{"formula": "orthorhombic Sc2W3O12", "case": "Zr(Sc) defect, in the growth that favours it most", "xc": "r²SCAN with HSE06 band edges", "remark": "further charges may be stable", "formation energy E_f of the defect with charge +1 for a Fermi level at the top of the valence band [eV]": -3.30, "formation energy E_f of the defect with charge 0 for a Fermi level at the top of the valence band [eV]": 1.61, "formation energy E_f of the defect with charge -2 for a Fermi level at the top of the valence band [eV]": 13.63}
{"formula": "half-Heusler ScAuSn", "sg": "F-43m, cubic", "case": "Au(Sc) defect, in the growth that favours it most", "xc": "r²SCAN with HSE06 band edges", "formation energy E_f of the defect with charge 0 for a Fermi level at the top of the valence band [eV]": 1.34, "formation energy E_f of the defect with charge -1 for a Fermi level at the top of the valence band [eV]": 1.36, "formation energy E_f of the defect with charge -2 for a Fermi level at the top of the valence band [eV]": 1.48}